[DD-RSH-CAM] BaGa2Si2O8 in C2/c, O vacancy, site 8f at 0.25 0.12 0.0 (remark: further charges may be stable): (+2/0) level relative to the valence band maximum = 4.44 eV, (+2/0) level's depth below the conduction band minimum = 4.16 eV
[r2SCAN+rVV10 with HSE06 band edges] Sc2GeTe4 in C2/m, Te antisite on the Ge site (Te_Ge) (remark: further charges may be stable): (+2/0) level relative to the valence band maximum = 0.36 eV, (+2/0) level's depth below the conduction band minimum = 0.44 eV, (0/−2) level relative to the valence band maximum = 0.55 eV, (0/−2) level's depth below the conduction band minimum = 0.25 eV